r2SCAN shifted to the HSE06 gap predicts that the indium gallium aluminum sulfide InGa₂AlS₆ in C2/c, monoclinic has a long-wavelength refractive index of 2.50, an ε∞ of 6.25, a refractive index n (λ = 589 nm) of 2.66, a Δn(λ → ∞) of 0.061, a birefringence value (Δn) at λ = 589 nm of 0.125 and a photon energy hν at the 1 per micron onset of direct absorption of 2.48 eV.
r²SCAN gives the potassium plutonium oxide K₂Pu₃O₆ in C2/m, monoclinic a total spin mag. moment incl. SO coupling of 13.55 μB per formula unit.
r²SCAN predicts that the Eu-Ni-Cu compound EuNi₂Cu₃ in P6/mmm, hexagonal has a formation energy of -0.10 eV atom⁻¹.
r²SCAN predicts that the potassium chromium plutonium oxide K₂CrPu₃O₁₂ in C2/m, monoclinic has an electron density-of-states effective mass of 2.1 mₑ, a conduction band effective density of states Nc at 300 K of 7.7e+19 cm⁻³, a ΔE to next CB (same spin) of 0.08 eV, an energy offset to the CBM of the other spin channel of 0.68 eV, a hole eff. mass of 3.9 mₑ and a hole DOS mass mdh of 3.1 mₑ.
r²SCAN predicts that the Nb-V-Mn compound NbV₃Mn₄ in Pmmm, orthorhombic has a Nb local moment of -0.85 Bohr magnetons.
r²SCAN predicts that the V-Cr-Al compound VCrAl in I4mm, tetragonal has a Vzz at the V nucleus of -1.01 ×10²¹ V/m², a V-site field-gradient asymmetry parameter of 0.00, an unsigned quadrupole coupling constant (QCC) of V of 1.27 MHz, a highest pure quadrupole resonance frequency of vanadium of 0.272 MHz, a Vzz at the Cr nucleus of -2.63 ×10²¹ V/m² and a Cr-site field-gradient asymmetry parameter of 0.00.
r2SCAN+U+rVV10 gives RbAgCrBr6 in P312 a magnetic moment of 0.22 Bohr magnetons per atom.
r²SCAN gives NbCo4Ag in F-43m an average Bader charge of Nb of 1.20 e, an average Bader charge of Co of -0.22 e and an average Bader charge of Ag of -0.34 e.
r2SCAN with spin–orbit coupling predicts that the barium calcium selenide BaCaSe₂ in R3̄m, rhombohedral has a depth of the split-off band below the valence-band maximum of 0.40 eV, an energy separation of the spin-split valence bands of 0.00 meV, a valence-band spin-splitting coefficient α of 0.00 eV Å, a magnitude of the conduction-band spin splitting of 0.00 meV and a spin-splitting coefficient αCB of 0.00 eV Å.
r²SCAN gives Ba2NbO3N in Cmcm an effective mass of holes in the c direction of 0.25 mₑ and a mh* along b of 0.68 mₑ.
r²SCAN predicts that K₂LuIO₆ in Fm3̄m, cubic has an occupation n_5p per I atom of 1.4, a band center ε_5p − E_VBM of occupied I states of -6.23 eV, an occupation n_2p per O atom of 5.0 and a band center ε_2p − E_VBM of occupied O states of -2.18 eV.
r²SCAN gives the palladium titanium germanide Pd₂TiGe in I4/mmm, tetragonal a bulk resistivity times mean free path along the axis where the product is largest of 42.1 ×10⁻¹⁶ Ω m².
r²SCAN gives Ti4Zn3Al2 in C2/m a formation energy of -0.24 eV atom⁻¹.
r2SCAN+rVV10 predicts that γ-(NH₄)₂SiF₆ has a hole eff. mass (ab plane) of 28 mₑ and an effective mass of holes in the c direction of 22 mₑ.
r²SCAN predicts that Sr3Pd4Zn4 in Immm has a bare intraband plasma frequency ħω_p of 4.21 eV, a minimum unscreened plasma energy over polarizations of 3.60 eV, a ħω of the lowest plasmon of 6.62 eV, a plasmonic FOM (−Re ε/Im ε) at 633 nm of 0.58, a solar-weighted absorptance of an optically thick sample of 36 % and a VLT (10 nm film) of 36 %.
r²SCAN predicts that the La-Ru-In compound La₂RuIn₃ in P6₃/mmc, hexagonal has a real permittivity ε′ at 633 nm of 7.9 and an imaginary part of the dielectric constant at a wavelength of 633 nm of 26.
r²SCAN gives Y₆CuSe₃S₂ in C2/m, monoclinic a barycentre of the filled part of the S 3p band referenced to the Fermi energy of -5.24 eV.
r²SCAN predicts that the barium strontium fluoride BaSrF₄ in I4₁/amd, tetragonal has a ratio of bulk modulus to shear modulus of 2.27, a speed of sound (longitudinal) of 4.78 km s⁻¹, a shear sound velocity of 2.52 km s⁻¹, an average sound velocity of 2.82 km s⁻¹, a TD of 320 K and a theoretical minimum κL of 0.80 W/mK.
r²SCAN gives the Mg-Hf-Pt-Al compound MgHfPt₂Al₂ in P3̄m1, trigonal a DOS(EF) of 0.41 per eV per atom.
r²SCAN gives TmNi2Si2 in I4/mmm a spectral width of the indefinite-permittivity range of 0.00 eV and a mean imaginary dielectric constant ε₂ due to interband transitions at wavelengths of 800 to 2500 nm of 29.
r2SCAN+rVV10 predicts that Nd3S2Cl5 in P21/c has a hole effective mass at 2 degrees from the crystallographic c direction of 5.3 mₑ, a mh* along b of 7.0 mₑ and a hole mass 2° off the bc-plane normal of 17 mₑ.
r2SCAN with spin–orbit coupling predicts that the Ta-Ir-Cu-Al compound TaIrCuAl in F4̄3m, cubic has an energy separation of the spin-split valence bands of 22 meV, a valence-band spin-splitting coefficient α of 0.22 eV Å, a magnitude of the conduction-band spin splitting of 0.00 meV and a spin-splitting coefficient αCB of 0.17 eV Å.
r²SCAN predicts that CuSeF in Pmn2₁, orthorhombic has an occupation n_3d per Cu atom of 9.5, a barycentre of the filled part of the Cu 3d band referenced to the Fermi energy of -2.08 eV, an occupation n_4p per Se atom of 4.1, a barycentre of the filled part of the Se 4p band referenced to the Fermi energy of -3.67 eV, an occupation n_2p per F atom of 5.7 and a barycentre of the filled part of the F 2p band referenced to the Fermi energy of -5.14 eV.
r2SCAN+rVV10 predicts that C₂₈H₁₈Eu₂N₄O₁₆S₂ in P1̄, triclinic has a Eu local moment of 6.03 Bohr magnetons.